Calculations on Sn2C3 (space group R-3m) with DFT (r2SCAN) (remark: doubtful: it includes the strain energy of another functional's geometry) yield a formation energy of 1.13 eV per atom.
Calculations on Pb2ZrSnO6 (space group P4/mmm) with PW91 (remark: doubtful) yield a m_h* (harmonic average over directions) of 1.618 m_e.
With PET-OMat-S (machine-learned potential), we obtain for YSc2InN4 (space group I-4m2) (under uniaxial strain of -0.8% in the [110] direction) a total energy per atom referenced to zero strain of 0.710 meV atom⁻¹ and a uniaxial tensile stress (negative in compression) of -2.255 GPa.
Calculations on Tl2Te5 (space group I4/m) with RPBE yield a bulk elastic modulus of 10 GPa.